Calculated properties

At the HSE06 on r2SCAN geometries level, an O atom (bonded to 2 In and 2 Ga; 3.91 Å from the defect) at interstitial H (charge -1; as H on metal; nearest metals Ga at 1.6 Å, In at 2.9 Å, Zn at 2.9 Å, In at 3.1 Å and Zn at 3.1 Å) in low-density amorphous InGaZnO4 (4.75 g/cm³) (remark: such values missed their lab check; a learned potential made the glass; the structure isn't a minimum in HSE06; usually not the lowest form at this charge; includes a lasting rearrangement of the glass) shows a ¹⁷O NMR quadrupolar coupling parameter C_Q of -3.56 MHz.